First-principles data

an isolated pair of neutral B and Ir atoms, lowest electronic state found, head-on collision, by centre-of-mass energy by scalar-relativistic PBE0 (remark: not checked against measurements; lacks spin-orbit coupling, which matters here) -> distance of closest approach at 1 eV 1.319 angstrom, distance of closest approach at 3 eV 1.276 angstrom, distance of closest approach at 10 eV 1.176 angstrom, distance of closest approach at 30 eV 1.027 angstrom, distance of closest approach at 100 eV 0.821 angstrom, distance of closest approach at 300 eV 0.619 angstrom
isolated neutral Sc–La atom pair, head-on impact, CM-frame energies, lowest electronic state obtained by scalar-relativistic Hartree-Fock (remark: not checked against measurements) -> distance of closest approach at 3 eV 2.182 angstrom, distance of closest approach at 10 eV 1.808 angstrom, distance of closest approach at 30 eV 1.488 angstrom, distance of closest approach at 100 eV 1.152 angstrom, distance of closest approach at 300 eV 0.875 angstrom, distance of closest approach at 1000 eV 0.612 angstrom
isolated neutral F–Zr atom pair, head-on impact, CM-frame energies, lowest electronic state obtained by scalar-relativistic Hartree-Fock (remark: not checked against measurements) -> distance of closest approach at 1 eV 1.441 angstrom, distance of closest approach at 3 eV 1.390 angstrom, distance of closest approach at 10 eV 1.269 angstrom, distance of closest approach at 30 eV 1.089 angstrom, distance of closest approach at 100 eV 0.859 angstrom, distance of closest approach at 300 eV 0.662 angstrom
isolated neutral Si–W atom pair, head-on impact, CM-frame energies, lowest electronic state obtained by scalar-relativistic LDA (remark: not checked against measurements) -> distance of closest approach at 300 eV 0.792 angstrom, distance of closest approach at 1000 eV 0.561 angstrom, distance of closest approach at 3000 eV 0.3929 angstrom
isolated neutral Ti–Se atom pair, head-on impact, CM-frame energies, lowest electronic state obtained by scalar-relativistic PBE0 (remark: not checked against measurements) -> distance of closest approach at 1 eV 1.701 angstrom, distance of closest approach at 3 eV 1.643 angstrom, distance of closest approach at 10 eV 1.504 angstrom, distance of closest approach at 30 eV 1.297 angstrom, distance of closest approach at 100 eV 1.028 angstrom, distance of closest approach at 300 eV 0.782 angstrom
isolated neutral Cr–Sn atom pair, head-on impact, CM-frame energies, lowest electronic state obtained by scalar-relativistic r²SCAN (remark: not checked against measurements) -> distance of closest approach at 1 eV 2.004 angstrom, distance of closest approach at 3 eV 1.867 angstrom, distance of closest approach at 10 eV 1.644 angstrom, distance of closest approach at 30 eV 1.401 angstrom, distance of closest approach at 100 eV 1.115 angstrom, distance of closest approach at 300 eV 0.847 angstrom
an isolated pair of neutral K and Ti atoms, lowest electronic state found, head-on collision, by centre-of-mass energy by scalar-relativistic ωB97M-V (remark: not checked against measurements) -> distance of closest approach at 1000 eV 0.4792 angstrom, distance of closest approach at 3000 eV 0.3158 angstrom
an isolated pair of neutral Tc atoms, lowest electronic state found, head-on collision, by centre-of-mass energy by scalar-relativistic ωB97M-V (remark: not checked against measurements) -> distance of closest approach at 1000 eV 0.679 angstrom, distance of closest approach at 3000 eV 0.4812 angstrom
isolated neutral Ge–La atom pair, head-on impact, CM-frame energies, lowest electronic state obtained by scalar-relativistic MP2 (remark: not checked against measurements) -> distance of closest approach at 1 eV 1.978 angstrom, distance of closest approach at 3 eV 1.886 angstrom, distance of closest approach at 100 eV 1.176 angstrom, distance of closest approach at 300 eV 0.911 angstrom, distance of closest approach at 1000 eV 0.668 angstrom, distance of closest approach at 3000 eV 0.472 angstrom
isolated neutral Fe–Ge atom pair, head-on impact, CM-frame energies, lowest electronic state obtained by scalar-relativistic ωB97M-V (remark: not checked against measurements) -> distance of closest approach at 1 eV 1.761 angstrom, distance of closest approach at 3 eV 1.662 angstrom, distance of closest approach at 10 eV 1.467 angstrom, distance of closest approach at 30 eV 1.248 angstrom, distance of closest approach at 100 eV 0.996 angstrom, distance of closest approach at 300 eV 0.771 angstrom
isolated neutral Zr–Mo atom pair, head-on impact, CM-frame energies, lowest electronic state obtained by scalar-relativistic CCSD(T) (remark: not checked against measurements; less sure, as one determinant describes the pair poorly) -> distance of closest approach at 1 eV 1.690 angstrom, distance of closest approach at 3 eV 1.629 angstrom
isolated neutral Te–Ir atom pair, head-on impact, CM-frame energies, lowest electronic state obtained by scalar-relativistic Hartree-Fock (remark: not checked against measurements) -> distance of closest approach at 300 eV 1.019 angstrom, distance of closest approach at 1000 eV 0.763 angstrom, distance of closest approach at 3000 eV 0.561 angstrom